Calculated properties

When an In atom (neighbours O at 2.11, 2.12, 2.14, 2.19, 2.23 and 2.52 Å; nearest metal Zn at 3.21 Å; 2.56 Å from the defect) at interstitial H (charge 0; as H on metal; nearest metals Zn at 1.8 Å, Zn at 2.1 Å, In at 2.6 Å, Zn at 2.8 Å and In at 3.1 Å) in a-InGaZnO$_4$ obtained at a quenching rate of 3 K ps⁻¹ is calculated with HSE06 on r²SCAN geometries (remark: a learned potential made the glass; the structure isn't a minimum in HSE06; this method's Ga and In couplings were 30 to 70% too small in two measured radicals; the isotropic part lacks core polarization; this form is never the stable one in HSE06), the A$_{iso}$(¹¹⁵In) is -78.7 MHz, the smallest-magnitude principal value of the ¹¹⁵In hyperfine tensor is -76.7 MHz, the second-strongest principal hyperfine coupling to the indium-115 nucleus is -78.2 MHz and the ¹¹⁵In HFCC (largest-magnitude principal component) is -81.3 MHz.

We ran HSE06 on a single Cl-for-O substitution in an amorphous oxide with cation composition In:Ga:Zn = 1:1:2 (average of 3 sites where the defect anion has 2 In and 2 Zn neighbors, Fermi level at the CBM, relative to ½Cl$_2$ and ½O$_2$) (remark: a learned potential made the glass; not checked against measurements) and found that its E$_f$ (q = +1) is 1.47 eV.

When B on the Hf sublattice at the 180° domain boundary on (010) in polar orthorhombic Hf$_{0.5}$Zr$_{0.5}$O$_2$ (Pca2_1, No. 29) (Pbca-like wall with tetragonal mode reversed and polar layers in registry, layered cation order along c, q = -1, defect at (0, 0, 0) in the nonpolar parent cell, one defect per 53 Å² of wall, wall motion with O passing through the cation plane) is calculated with r²SCAN+rVV10 (remark: not checked against measurements), the domain-wall propagation barrier in the absence of the defect, at equal wall area is 0.743 eV.

When the removal of one surface atom as CuCl2(g) on Cu(110) surface carrying 5.6 adsorbed chlorine atoms per nm², with no termination before adsorption (simulation cell with a 0.72 nm² cross-section parallel to the surface) is calculated with RPBE//r²SCAN+rVV10 (remark: not checked against measurements; an upper bound), the energy required for removal at the least strongly held site found, any ligands being taken from the surface is 3.14 eV.

When the reaction O-H* + Zr(NEtMe)4 → O-Zr(NEtMe)3* + HNEtMe (first ligand exchange) on hydroxylated α-Al$_2$O$_3$(0001) with 15.3 bridging OH/nm² (cell cross-section 1.37 nm² parallel to the surface) is calculated with ωB97M-V//r²SCAN+rVV10 (remark: not checked against measurements; includes a rearrangement after desorption; other bonds change too), the desorption energy E$_{des}$ (gaseous product) is -1.04 eV.

When a free pair of neutral iron and indium atoms (collision: head-on, energy: CM frame, electronic state: lowest found) is calculated with scalar-relativistic CCSD(T) (remark: not checked against measurements; less sure, as one determinant describes the pair poorly), the apsis of the collision at 10 eV is 1.645 Å, the apsis of the collision at 30 eV is 1.388 Å and the apsis of the collision at 100 eV is 1.102 Å.

We ran B2GP-PLYP-D3(BJ)//ωB97X-D3(BJ) on gaseous B(OH)3 (name: trihydroxyborane) (remark: not checked against measurements) and found that its vertical ionization energy is 12.41 eV and its adiabatic ionisation energy is 11.66 eV.

When the reaction acac* + H2O* → Hacac* + OH* on Mo(111) (Hacac: acetylacetone (enol), acac: acetylacetonate) is calculated with optB88-vdW//rev-vdW-DF2 (remark: not checked against measurements), the reaction energy at infinite separation of the adsorbed species is -0.01 eV.